According to r²SCAN+rVV10, a surface Ru atom (bonded to 12 Ru; 3.0 Å below the surface's top heavy atom; one of 8 alike) of bare (10-10)-oriented ruthenium surface has a shortest bond length Ru-Ru of 2.63 Å and a longest bond length Ru-Ru of 2.72 Å.